[r2SCAN+rVV10] pristine monoclinic HfO2(-111), O atom (in C9H21O3Ti; bonded to C and Ti, and to Hf of the surface; one of 2 alike) of the adsorbed product of the step Ti(OiPr)4 → Ti(OiPr)3* + OiPr*, coverage 0.76 per nm² (remark: the product may have lower forms): d(O–C) = 1.45 Å, d(O–Ti) = 1.88 Å, r(O_ads–Hf_surf) = 2.25 Å, height z (z = 0 at the top heavy atom of the adsorbate-free surface) = 1.1 Å
[r2SCAN+rVV10] surface-hydroxylated (0001) α-Al2O3 (areal density of bridging OH = 15.3 nm⁻²), O atom (in a molecule with no bond to the surface; bonded to C and Ir; one of 6 alike) of intact adsorbed Ir(acac)3, coverage 0.73 per nm²: d(O–C) = 1.28 Å, d(O–Ir) = 2.00 Å, height z (z = 0 at the top heavy atom of the adsorbate-free surface) = 6.1 Å
[r2SCAN+rVV10] bare GaN(10-10), O atom (bonded to C; one of 5 alike) of intact adsorbed Mo(CO)6, coverage 1.01 per nm²: d(O–C) = 1.17 Å, height z (z = 0 at the top heavy atom of the adsorbate-free surface) = 2.0 Å